[HSE06+D3] RhSbSe₄ (space group C2/m), isolated sheet, 2-layer-thick film: mean distance to the nearest neighbour = 2.505 Å, height between the outermost atoms = 8.972 Å, mean spacing of the layers = 5.988 Å
[r²SCAN] Pd₈Cu(110) (space group I4/mmm), slab thickness = 11.5 Å: mean distance to the nearest neighbour = 2.686 Å, distance between the film's outermost nuclei = 9.591 Å, shortest distance between two atoms = 2.674 Å